DFT results

Compound  System  Theory  Remark  Base-10 logarithm of the per-site forward rate constant in s⁻¹ at 200 °C and unit coverages  Base-10 logarithm of the per-site forward rate constant in s⁻¹ at 300 °C and unit coverages  Base-10 logarithm of the per-site forward rate constant in s⁻¹ at 400 °C and unit coverages
the reaction MoCp2Cl2* + H* → MoCp2Cl* + HCl* on Mo(110) precovered with 11.4 H per nm²  1.75 nm² cell  harmonic transition-state theory on r²SCAN+rVV10//rev-vdW-DF2  the same calculation in rev-vdW-DF2 missed its lab check on clean surfaces' barriers; an adsorbed state may be short-lived; a lower path, on which other bonds change too, may exist; only an estimate, as no saddle converged; may be too fast, as any rise to the separated fragments isn't counted  -21.4  -15.4  -11.1